Compound	Space group	System	Method	Result
Au2CaSr	#38	-	DFT (r2SCAN)	number of electrons in occupied 5d states per Au atom 9.9; gold 5d band centre (filled states only, Fermi level at zero) -4.77 eV
InCd2BiO6	#146	-	DFT (r2SCAN)	volume per atom 13.6 Å3/atom
Os2ThSi2	#139	-	DFT (r2SCAN)	bulk elastic modulus 191 GPa
gamma-brass Zn8Ag5	-	-	DFT (r2SCAN)	reflectance dip wavelength 620 nm; R at the reflectance dip 71 %
CeCaNa2Br8	#10	-	r²SCAN+rVV10	E_hull 38 meV atom⁻¹; crystal binding energy relative to isolated atoms 3.59 eV/atom; mass per unit volume 3.72 g/cm3
C6H2O2F4	#14	-	r²SCAN+rVV10	bulk modulus divided by modulus of rigidity 2.90; longitudinal elastic wave velocity (v_l) 3.58 km/s; S-wave velocity V_S 1.74 km/s; Debye sound velocity v_D 1.96 km/s; Debye temperature T_D 269 K; minimum lattice thermal conductivity 0.84 W/mK
Ta2EuN4	#63	-	DFT (r2SCAN)	volume per atom 12.1 Å3/atom
SrFe2(SO3)4	P2/m	-	r²SCAN+U shifted to the HSE06 gap	refractive index n (λ → ∞) 1.86; electronic contribution to the dielectric constant 3.46; refractive index at 589 nm 1.94; long-wavelength birefringence 0.049; birefringence Δn at 589 nm 0.046; Abbe number V_d 12
Bi4Ag3CaSr2	#115	-	r²SCAN+rVV10	calculated E_g^SOC 0.00 eV
Ga3PdLa2	#194	-	DFT (r2SCAN)	real part of the dielectric function at 633 nm -0.23; Im(ε) at 633 nm 31
TiNiIrPt	Pmmm	193Ir Mössbauer spectrum	DFT (r2SCAN)	δ(Ir) relative to metallic Ir 0.67 mm/s
WIn2BiO8	#65	-	DFT (r2SCAN)	number of electrons in occupied 5p states per In atom 0.7; indium 5p band centre (filled states only, Fermi level at zero) -4.34 eV; number of electrons in occupied 5d states per W atom 3.0; tungsten 5d band centre (filled states only, Fermi level at zero) -5.20 eV; number of electrons in occupied 2p states per O atom 4.9; oxygen 2p band centre (filled states only, Fermi level at zero) -3.37 eV
sodium hexachloromolybdate(III)	#163	-	r²SCAN+U+rVV10	principal component of the electric field gradient at the molybdenum site -0.31 ×10²¹ V/m²; Mo-site field-gradient asymmetry parameter 0.00; Mo quadrupolar coupling constant C_Q (absolute value) 0.165 MHz; position of the highest-frequency peak in the molybdenum NQR spectrum 0.049 MHz; principal component of the electric field gradient at the chlorine site 10.1 ×10²¹ V/m²; Cl-site field-gradient asymmetry parameter 0.21
mäkinenite (nickel selenide)	-	-	DFT (r2SCAN)	density of states at the Fermi level 0.37 per eV per atom
RhZnCa2O5	#36	-	DFT (r2SCAN)	volume per atom 11.5 Å3/atom
WZn2MgO6	#146	-	r²SCAN shifted to the HSE06 gap	index of refraction at 589 nm for light polarized perpendicular to the c-axis 2.20; refractive index along the c axis at 589 nm 2.16